Simulation summary

## Ni2O4Si spinel, Cl dopant on an O site (Cl_O), 1 in 16
HSE06 results
remark: doubtful: the run may have ended in a false, metastable or unconverged electronic or spin state
calculated HOMO-LUMO gap: 0.000 eV

## tetragonal CdSb2 (cadmium antimonide) (I4122)
vdW-DF3-opt1 results
remark: doubtful: the k-points may have missed a band edge, or a crossing of bands
calculated HOMO-LUMO gap: 0.162 eV

## rhombohedral AlBiO3 (R3c), vanadium dopant on an Al site, 12.5% V
HSE06 results
calculated HOMO-LUMO gap: 2.857 eV
M_tot per cell: 2 Bohr magnetons
highest spin magnetic moment among all atomic sites: 1.836 Bohr magnetons

## In5AlN5As (P3m1), neutral As-on-In antisite (site 3 of 5), 36-atom cell
AM05 results
calculated HOMO-LUMO gap: 0.000 eV

## stannite Cu2ZnSiTe4 (I-42m), Co substituting for Zn, 1 in 4
PBEsol results
remark: doubtful: the moment doesn't fit the electron count, so bands are partly filled on this k-mesh
calculated HOMO-LUMO gap: 0.000 eV

## chalcopyrite-type CuN2P, Rh dopant on a P site (Rh_P), 10% Rh
DSH results
calculated HOMO-LUMO gap: 1.919 eV

## HfZr2Pt4Sb4 (I-42m), neutral Sb vacancy (4-fold site), 33-atom cell
PBEsol results
calculated HOMO-LUMO gap: 0.000 eV

## trigonal Pb2SSnTe2 (P-3m1)
HISS+SOC results
calculated HOMO-LUMO gap: 0.058 eV

## 1T-HfS2, Au dopant on a Hf site (Au_Hf), 1 in 9
LDA results
calculated HOMO-LUMO gap: 0.028 eV

## orthorhombic LaSe2 (lanthanum selenide) (Pma2), Sb dopant on a Se site (Sb_Se) (site 4 of 4), 1 in 16
HSE06 results
calculated HOMO-LUMO gap: 0.000 eV

## ZrSnS4 (P1), Ta substituting for Sn (site 1 of 2), 1 in 4
optB88-vdW results
calculated HOMO-LUMO gap: 0.000 eV

## Cu2GeSeTe2 (Cm), Pb substituting for Cu, 1 in 12
HSE06 results
calculated HOMO-LUMO gap: 0.000 eV

## trigonal Sn4PtS10 (tin platinum sulfide) (P-3m1), Sb dopant on a S site (Sb_S) (site 3 of 5), 1 in 30
rVV10 results
remark: doubtful: the moment doesn't fit the electron count, so bands are partly filled on this k-mesh
calculated HOMO-LUMO gap: 0.000 eV

## cubic Ba2CrNbO6 (barium chromium niobium oxide) (Fm-3m), neutral missing O atom (v_O), 40-atom cell
HSEsol results
remark: not the ground state
calculated HOMO-LUMO gap: 0.253 eV
M_tot per cell: 12 Bohr magnetons
highest spin magnetic moment among all atomic sites: 3.061 Bohr magnetons

## hexagonal BiK4Rb2Sb (P-6m2), Sr dopant on a Rb site (Sr_Rb) (next to 3 Bi and 6 K), 25% Sr
SCAN results
calculated HOMO-LUMO gap: 0.000 eV

## chalcopyrite As2GeZn, W dopant on a Zn site (W_Zn), 1 in 8
DD-PBE0 results
calculated HOMO-LUMO gap: 0.100 eV

## chalcopyrite AgAlS2 (I-42d), Ti substituting for Al, 1 in 8
HSE06 results
calculated HOMO-LUMO gap: 2.194 eV
M_tot per cell: 1 Bohr magnetons
highest spin magnetic moment among all atomic sites: 0.873 Bohr magnetons

## monoclinic Li2CuO2 (lithium copper oxide) (C2/m)
r2SCAN results
calculated HOMO-LUMO gap: 0.794 eV

## thortveitite-type Ge2In2O7 (C2/m), Au dopant on an In site (Au_In), 1 in 6
r2SCAN+D3(BJ) results
calculated HOMO-LUMO gap: 0.864 eV

## monoclinic Hg7Se2Te5 (Cm), neutral missing Hg atom (v_Hg) (site 7 of 7), 42-atom cell
PBEsol results
calculated HOMO-LUMO gap: 0.000 eV

## In4Ga3As3Sb4 (P1), Cd substituting for In (site 1 of 4), 1 in 8
BEEF-vdW results
calculated HOMO-LUMO gap: 0.000 eV

## triclinic As3Ga4In4Sb5 (P1), neutral missing Ga atom (v_Ga) (site 3 of 4), 32-atom cell
r2SCAN+rVV10 results
calculated HOMO-LUMO gap: 0.000 eV

## γ-InSe, Pd dopant on a Se site (Pd_Se) (site 1 of 2), 12.5% Pd
LDA results
calculated HOMO-LUMO gap: 0.000 eV

## orthorhombic Ca2SnSe4 (calcium tin selenide) (Pbam)
HSE06 results
calculated HOMO-LUMO gap: 0.956 eV

## hexagonal Mo2SSe2Te (P-6m2), neutral missing Mo atom (v_Mo) (next to 3 Se and 3 Te), 36-atom cell
r2SCAN+rVV10 results
calculated HOMO-LUMO gap: 0.000 eV

## atokite (Pd3Sn), Al dopant on a Pd site (Al_Pd), 1 in 24
HSE06 results
calculated HOMO-LUMO gap: 0.000 eV

## triclinic CdHgSeTe (P1), P dopant on a Te site (P_Te) (site 2 of 3), 1 in 9
r2SCAN results
calculated HOMO-LUMO gap: 0.000 eV

## orthorhombic MgZnHfO4 (magnesium zinc hafnium oxide) (Imma), neutral Mg antisite on the Hf site (Mg_Hf), 28-atom cell
DD-PBE0 results
calculated HOMO-LUMO gap: 0.000 eV
M_tot per cell: 2 Bohr magnetons
highest spin magnetic moment among all atomic sites: 0.512 Bohr magnetons

## monoclinic Y3In3Ga2N8 (yttrium indium gallium nitride) (Pm), neutral missing In atom (v_In) (site 3 of 3), 32-atom cell
PBEsol results
remark: doubtful
calculated HOMO-LUMO gap: 0.163 eV

## thortveitite-type As2Ca2O7, Ge dopant on an As site (Ge_As), 1 in 6
DD-RSH-CAM results
calculated HOMO-LUMO gap: 5.838 eV
M_tot per cell: 1 Bohr magnetons
highest spin magnetic moment among all atomic sites: 0.820 Bohr magnetons

## monoclinic Ge2O8SiSn (P2/m), Ga dopant on a Ge site (Ga_Ge), 1 in 8
HSE06 results
calculated HOMO-LUMO gap: 0.000 eV

## triclinic MgPbSe2 (magnesium lead selenide) (P-1), neutral missing Se atom (v_Se) (next to 3 Mg and 3 Pb), 32-atom cell
SCAN0 results
calculated HOMO-LUMO gap: 1.067 eV